Simulation summary

We ran PBEsol on HSE06 geometries on the Br_O defect in monoclinic HfO2 (charge +2, spin 1/2, on the O site with 3 Hf at a mean 2.08 Å, about C1 symmetry, nucleus: O with 3 Hf at 2.09 to 2.16 Å, 4.42 Å from the atom with the most spin) (remark: this charge is never the stable one) and found that its isotropic ¹⁷O hyperfine constant A_iso is -3.98 MHz, its ¹⁷O dipolar hyperfine coupling T (A∥ = a_iso + 2T) is -7.42 MHz, its eQV_zz/h at the ¹⁷O nucleus is -1.17 MHz and its spin-up minus spin-down electron count in the atom's Voronoi cell is 0.048 electrons. When a nearest-neighbor Ga_Si–Cu_i pair in alpha-quartz SiO2 (charge -1, spin 1/2, about C1 symmetry, nucleus: O with 2 Si at 1.60 to 1.72 Å and 1 Cu at 2.29 Å, 2.29 Å from the atom with the most spin) is calculated with HSE06 hybrid DFT (remark: this charge is never the stable one), the smallest-magnitude principal value of the ¹⁷O hyperfine tensor is -165 MHz, the intermediate-magnitude principal value of the ¹⁷O hyperfine tensor is -167 MHz, the ¹⁷O principal hyperfine coupling constant (largest in magnitude) is -230 MHz and the core-polarization contribution to the ¹⁷O isotropic hyperfine coupling constant is 14.8 MHz.